First-principles data

DFT (PBEsol) run on Hf8CN7 [P2/m], neutral Hf vacancy (site 4 of 4), 32-atom cell finished: density of states within about 0.4 eV of the Fermi level = 0.245 states/eV per atom
DFT-LDA run on Ca2Pd4SnGe3 [C222, no. 21], Zn_{Ge} center (4-fold site), site fraction 1/9 finished: density of states within about 0.4 eV of the Fermi level = 0.483 states/eV per atom